First-principles data

Li8TaNb7O24 [R3] by HSE => calculated fundamental gap including spin–orbit effects 5.10 eV, D_calc 5.01 g/cm3, formation energy ΔEcp relative to the most competing phases 1 meV atom⁻¹